Simulation summary

compound	space group	system	functional	remark	result
Zr2Co	No. 140	-	r2SCAN meta-GGA	-	density of states within about 0.2 eV of the Fermi level 1.045 states/eV per atom
W2TiSi2C5	No. 160	uniaxial strain ∥ [0001]: +3%	PET-MAD-S 1.6 (machine-learned potential)	-	volume 11.9 Å³ per atom
KSeO2Br	No. 11	-	HSE06 hybrid DFT	without LO-TO splitting	highest zone-center phonon frequency 936 cm⁻¹
Nb4Rh	R-3m	-	DFT (PBEsol)	-	resistivity times mean free path, ρλ (along c) 8.504 10⁻¹⁶ Ω m²; Poisson's ratio (Hill average) 0.341; longitudinal speed of sound in a polycrystal 5.676 km/s; transverse speed of sound in a polycrystal 2.788 km/s; elastic Debye temperature 365.1 K
InGaAl2P4	No. 115	-	r²SCANh	-	calculated smallest direct gap 2.454 eV
Na2PbCdCl6	No. 146	-	DFT (PBEsol)	-	elastic Debye temperature 180.0 K
SrRu2Ga3	P6/mmm	-	HSE06 hybrid DFT	-	lowest optical phonon at the zone centre (negative if imaginary) 60.18 cm⁻¹
Ti2N	P-3m1	-	DFT (PBEsol)	-	lowest optical phonon at the zone centre (negative if imaginary) 197.0 cm⁻¹